{"compound": "Zr", "space_group": "No. 194", "system": "substitutional Sn atom", "method": "DFT (r2SCAN)", "magnetic moment of Sn [μB]": 0, "relaxation volume [Å³]": -4.4, "shortest Sn-Zr distance [Å]": 3.16}